First-principles data

According to DFT (PBE), CsHgPrSe3 [No. 63] (remark: 4f moments left out) has a total magnetic moment per atom of 0.00 Bohr magnetons per atom.
At the hybrid DFT (HSE06) level, strontium nitride bromide (Sr2NBr) [No. 166] shows a calculated E_gap of 2.90 eV.
According to hybrid DFT (HSE06), CuFrNpTe3 [No. 65] has a calculated direct band gap of 1.28 eV.
At the r2SCAN+rVV10 level, K11Cd2Sb5 [P-1] shows a total magnetic moment per atom of 0.00 Bohr magnetons per atom.
At the DFT (r2SCAN) level, BaCaCu [P63/mmc] shows a volume per atom of 37.9 Å3/atom.
According to r2SCAN+rVV10, thallium monotelluride (TlTe) [No. 189] has a total magnetic moment per atom of 0.00 Bohr magnetons per atom.
According to DFT (PBEsol), Be5Mn9Si13 [No. 107] has a calculated E_gap of 0.00 eV.
According to r2SCANh, layered LiVO2 [R-3m] has a calculated E_gap of 1.70 eV.